Task: estimate the r2SCAN result for cubic Ni3Si (Pm-3m, cubic) (ordered fcc (L1_2), tensile axis ∥ [100], σij = 0 except for the axial component) (remark: run without spin, though a magnetic state lies lower at the highest stress; past the first instability in r2SCAN).
Answer: tensile stress (true) at 35% extension 42.6 GPa